Compound & Symmetry & System & Functional & Remark & Result \\
\hline
O interstitial in amorphous Ga-Zn-O (Ga:Zn = 1:2) & - & at a site where it rests at charge 0 as a peroxide ion, with O bonded to Ga at 1.94 Å, Ga at 1.94 Å, and O bonded to Zn at 2.05 Å, Zn at 2.06 Å, Fermi level at the conduction band minimum, against ½O2 & DFT (r2SCAN) & a learned potential made the glass; not checked against measurements, and a related check on crystals missed; one site in one model; the holes would rather be in the valence band & charged-state formation energy (q = 0) 0.87 eV \\
gas-phase reaction HfCpCl3 + Si(OCH3)(OSiH3)3 → Hf(CH3O)Cl3 + Si(OSiH3)3(cyclo[CHCHCHCHCH]) & - & second reactant: a molecular model of a methoxy group; surface modeled: silica & transition-state theory with Eckart tunneling on ωB97M-V//ωB97X-D3(BJ) & not checked against measurements; another of the model's groups binds in the highest saddle, which may lie too low & common logarithm of the high-pressure limiting rate coefficient in cm³ molecule⁻¹ s⁻¹ at 100 °C -35.4; common logarithm of the high-pressure limiting rate coefficient in cm³ molecule⁻¹ s⁻¹ at 200 °C -31.7; common logarithm of the high-pressure limiting rate coefficient in cm³ molecule⁻¹ s⁻¹ at 300 °C -29.3; common logarithm of the high-pressure limiting rate coefficient in cm³ molecule⁻¹ s⁻¹ at 400 °C -27.5 \\
gas-phase ligand transfer SiH$_{2}$(CH$_{3}$)N(CH$_{3}$)$_{2}$ + BH$_{3}$ → SiH$_{3}$N(CH$_{3}$)$_{2}$ + BH$_{2}$CH$_{3}$ & - & - & transition-state theory with Eckart tunneling on PBE0-D3(BJ)//ωB97X-D3(BJ) & not checked against measurements & common logarithm of the high-pressure limiting rate coefficient in cm³ molecule⁻¹ s⁻¹ at 100 °C -16.2; common logarithm of the high-pressure limiting rate coefficient in cm³ molecule⁻¹ s⁻¹ at 200 °C -15.8; common logarithm of the high-pressure limiting rate coefficient in cm³ molecule⁻¹ s⁻¹ at 300 °C -15.5; common logarithm of the high-pressure limiting rate coefficient in cm³ molecule⁻¹ s⁻¹ at 400 °C -15.3 \\
Al$_{2}$SiO$_{5}$/GaN(0001) & - & N atom (bonded to 4 Ga at 1.92 to 2.00 Å; 2.0 Å from the defect's centre; 1.5 Å into the GaN from the interface at the Ga face (0001) of GaN) at a Ga dangling bond (backed by three N) (charge 0; spin moment 1 μB; 0.8 Å into the GaN from the interface at the Ga face (0001) of GaN) in a stack & hybrid DFT (HSE06) & one small model of the interface & net charge on N from ground-state IAO population analysis -0.85 e \\
cobalt (Co) & No. 194 & loosely packed step along the [1$\bar{1}$00] direction on the (0001) facet, unreconstructed, one layer high & DFT (PBEsol) & the same calculation in r2SCAN+rVV10 missed its lab check & step formation energy per unit length normalized to that of the close-packed steps (A and B in turn) 1.10; formation energy per unit step length extrapolated to the non-interacting step limit from terrace widths between 2.5 and 6.1 Å 212.8 meV/Å \\
additional F atom in a-Ti$_{35}$Si$_{22}$N$_{43}$ & - & in one cell, at the most stable site, with nearby atoms Si 1.70, Ti 2.28, Ti 2.61, Ti 2.67 Å away & DFT (r2SCAN) & a most stable site has a host atom moved to another place, and a lower one may have been missed; a learned potential made the glass & F Bader charge -0.90 e; estimated partial volume per F atom 8.3 Å3; maximum host-atom displacement (N atom) 4.65 Å \\
zinc-blende Si$_{0.5}$Ge$_{0.5}$ & - & Si-site Cr, an ordered alloy, charge -1, spin 3/2, about C3v symmetry, nucleus: Ge with 3 Si at 2.37 to 2.40 Å and 1 Cr at 2.46 Å, 2.46 Å from the atom with the most spin, mean of 3 alike & DD-PBE0 on HSE06 geometries & may be spin-contaminated & atomic spin population (Voronoi partitioning) -0.089 electrons \\
amorphous In-Zn oxide (In:Zn = 1:3) & - & In atom (neighbours O at 2.06, 2.08, 2.10, 2.18 and 2.30 Å; nearest metal Zn at 3.04 Å), defect-free, quenched sample 5 & r2SCAN ΔSCF & not checked against measurements; a learned potential made the glass & XPS chemical shift ΔE$_{b}$ of the In 3d level relative to its mean in the defect-free film 0.00 eV \\
zirconium silicate (ZrSiO$_{4}$) & No. 141 & La–La defect pair (La$_\text{Zr}$–La$_\text{Zr}$), charge -1, spin 1/2, about Cs symmetry, nucleus: O with 1 Si at 1.60 Å and 2 La at 2.32 to 2.38 Å, 2.9 Å from the atom with the most spin & hybrid DFT (HSE06) & - & ¹⁷O A-tensor eigenvalue of smallest magnitude 8.08 MHz; intermediate-magnitude principal value of the ¹⁷O hyperfine tensor 8.11 MHz; ¹⁷O HFC principal value A$_{ii}$ (greatest in magnitude) -50.8 MHz; core correction A$_{1c}$ to the ¹⁷O Fermi-contact hyperfine coupling 16.8 MHz \\
4H-silicon carbide & - & Al–Ge defect pair (Al$_\text{Si}$–Ge$_\text{Si}$), 4H polytype, charge 0, spin 1/2, on the hexagonal site of Si and the hexagonal site of Si, about C1 symmetry, nucleus: Al with 4 C at 1.96 to 2.01 Å, part of the defect, 2.01 Å from the atom with the most spin & PBEsol on HSE06 geometries & probably depends on the cell's size; the isotropic part lacks core polarization & a$_{iso}$(²⁷Al) -8.77 MHz; ²⁷Al anisotropic hyperfine constant b (A∥ = a + 2b) 4.35 MHz \\
indium zinc oxide (amorphous, 2 In per 1 Zn) & - & O atom (bonded to 4 In at 2.10 to 2.26 Å), defect-free, quenched sample 6 & LAK on r2SCAN geometries & such values missed their lab check; a learned potential made the glass & electric quadrupole coupling constant C_Q of the O-17 nucleus 3.58 MHz \\
post-reaction complex of the ligand exchange MoO$_{2}$(C$_{2}$H$_{5}$)Cl + Zn(C$_{2}$H$_{5}$)$_{2}$ → MoO$_{2}$(C$_{2}$H$_{5}$)$_{2}$ + Zn(C$_{2}$H$_{5}$)Cl in the gas phase & - & singlet & ωB97X-D3(BJ) (ωB97X-V for some structures) & - & ΔS with respect to the free reactants at 298 K and 1 bar -194.3 J/(mol K) \\
amorphous InGaZnO_x (In/Ga/Zn molar ratio 1/2/1) & - & O atom (bonded to 2 In and 2 Zn; 2.84 Å from the defect) at interstitial H (charge +1; as a hydroxyl; nearest metals Zn at 2.3 Å, In at 2.4 Å, Ga at 2.6 Å, In at 2.6 Å and Ga at 2.8 Å) & HSE06 on r2SCAN geometries & such values missed their lab check; a learned potential made the glass & electric quadrupole coupling constant C_Q of the O-17 nucleus -2.15 MHz \\
rock-salt magnesium oxide & - & Mg-site Pd, net spin 0 μB at charge +2 and 1 μB at charge +1 & HISS + one-dimensional multiphonon theory with HSE06 coupling & the carrier changes its orbital on the way; other routes probably dominate; such values missed their lab check badly, and real capture can be far faster & hole-capture cross section of the +1 charge state at room temperature, direct multiphonon process 3.5e-23 cm² \\
rhombohedral LAO & No. 167 & La-site Nb & DFT (r2SCAN) & - & niobium Bader net charge at a total defect charge of +2 2.82 e; niobium Bader net charge at a total defect charge of +1 2.41 e; niobium Bader net charge at a total defect charge of 0 2.00 e; niobium Bader net charge at a total defect charge of -1 1.65 e \\
dissociation of adsorbed CH$_{2}$N into adsorbed CH$_{2}$ and N on the Co/Si-terminated CoSi$_{2}$(110) surface & - & - & harmonic transition-state theory on optB88-vdW//rev-vdW-DF2 & the same calculation in rev-vdW-DF2 missed its lab check on barriers & base-10 logarithm of the forward reaction rate constant in s⁻¹ at 200 °C -0.6; base-10 logarithm of the forward reaction rate constant in s⁻¹ at 300 °C 1.7; base-10 logarithm of the forward reaction rate constant in s⁻¹ at 400 °C 3.3; log10 of the site-normalized backward rate constant in s⁻¹ at unit coverages, 300 °C -0.7 \\